Computed values

trigonal ZnCaOS (P3m1, trigonal) by r2SCAN -> theoretical density 3.69 g/cm³ [experiment: ZnCaOS (hexagonal, P63mc): density 3.66 g/cm³ (calculated from lattice parameters)]
cubic Sc3PS3 (Pm-3m, cubic) by r2SCAN+rVV10 -> computed VBM–CBM gap 0.00 eV
monoclinic MoVMg2O6 (P21/c, monoclinic) by r2SCAN -> ΔE_f -2.54 eV atom⁻¹
manganite (MnO2H), transition: Néel by r2SCAN+U+rVV10 fit to orders -> Weiss temperature θ from a fit to spin-configuration energies -160 K
rhombohedral VFe2LiO6 (R3, rhombohedral) by r2SCAN+U -> cell volume per atom 10.0 Å³/atom
monoclinic Sm4Sr3O9 (C2/m, monoclinic) by r2SCAN -> theoretical density 6.06 g/cm³
monoclinic Co2P4O13 (P21/m, monoclinic) by r2SCAN+U -> cell volume per atom 11.8 Å³/atom
KBF4 (P-43m) by HSE06 -> computed VBM–CBM gap 9.49 eV
LiZnSb (F-43m) by HSE06, on r2SCAN+rVV10's cells -> HSE06 band gap change under 1% in-plane tensile strain -114 meV
CoRhIr2 (P4/mmm) by r2SCAN -> ΔE_f 0.02 eV atom⁻¹
rhombohedral MgPbO3 (R3c, rhombohedral), element: Pb by PBEsol, harmonic -> lowest Γ-point optical phonon frequency (PBEsol, negative if imaginary) 129 cm⁻¹, ω_max(Γ) (PBEsol, no NAC) 563 cm⁻¹, PBEsol frequency of the softest cell-doubling mode (negative values denote imaginary modes) 77 cm⁻¹, most negative phonon frequency (PBEsol, 0 if no imaginary modes) 0 cm⁻¹, highest phonon frequency calculated with PBEsol 585 cm⁻¹, ⟨ω_ph⟩ from PBEsol 328 cm⁻¹
monoclinic In2LiSbO6 (Pc, monoclinic) by r2SCAN -> magnetic moment 0.00 Bohr magnetons per atom
orthorhombic VCl2 (Pmma, orthorhombic) by r2SCAN+U -> ΔE_f -1.46 eV atom⁻¹ [experiment: VCl2 (P-3m1): formation enthalpy -108 kcal/mol (298 K)]
K3P (P63/mmc) by LAK -> cell volume per atom 34.2 Å³/atom
rhombohedral SnLi2F6 (R-3, rhombohedral) by r2SCAN+rVV10 -> magnetic moment 0.00 Bohr magnetons per atom
tetragonal PdY2SrO5 (P4/mbm, tetragonal) by r2SCAN+rVV10 -> magnetic moment 0.00 Bohr magnetons per atom
tetragonal VTiSr2O6 (P4/mmm, tetragonal) by r2SCAN -> maximum local magnetic moment 0.78 μB, magnetisation μ_0M 0.00 T, modulus of the electron spin polarization P(E_F) 0.0 %, E(lowest non-FM order) − E(FM) -10 meV per magnetic atom
monoclinic NbI2Br2 (Cm, monoclinic) by r2SCAN+rVV10 -> cell volume per atom 33.0 Å³/atom
Sn2GeO6 (P42/mnm) by PBE -> cell volume per atom 11.6 Å³/atom
rhombohedral TiLaO3 (R-3c, rhombohedral) by r2SCAN -> maximum local magnetic moment 0.62 μB, magnetisation μ_0M 0.19 T, modulus of the electron spin polarization P(E_F) 100 %, E(lowest non-FM order) − E(FM) 5 meV per magnetic atom [experiment: TiLaO3 (orthorhombic, Pnma): ordered moment 0.46 μB (for Ti); TiLaO3 (phase not stated): saturation moment per atom 0.0014 μB (4.2 K, weak ferromagnet)]
monoclinic GdSb2O4Br (P21/c, monoclinic) by r2SCAN+rVV10 -> magnetic moment 0.00 Bohr magnetons per atom
Ni10Bi11 (C2/m) by r2SCAN+rVV10 -> theoretical density 9.99 g/cm³, decomposition energy (negative if stable) 19 meV per atom, cohesive energy E_c 3.66 eV atom⁻¹, density of states at the Fermi energy 0.65 per eV per atom
triclinic Sn2Mg3P4Te (P1, triclinic) by r2SCANh -> cell volume per atom 26.4 Å³/atom
trigonal RhGe2Se6 (P-31m, trigonal) by r2SCAN -> computed VBM–CBM gap 0.00 eV